DFT results

| Crystal | System | Functional | Remark | Initial-state contribution to the Ga 1s binding energy shift from the average over Ga atoms in the defect-free film [eV] | Initial-state Ga 1s core-level shift (CLS) from the same atom's binding energy in the pristine structure [eV] |
|---|---|---|---|---|---|
| a-InGaZnO4 (low density, 4.75 g/cc) | Ga atom (bonded to 4 O; 3.96 Å from the defect) at an O vacancy holding two H (charge +2; as one H on metal and a hydroxyl; the missing O was bonded to 2 In and 1 Zn; nearest metals In at 2.0 Å, Zn at 2.5 Å, Zn at 2.8 Å, Zn at 3.7 Å and Ga at 4.0 Å) | r²SCAN | not checked against measurements; a learned potential made the glass; includes a lasting rearrangement of the glass; without the cell's charged background, about 0.2 eV higher per unit of positive charge; with the core hole its sign may differ | 0.48 | 0.20 |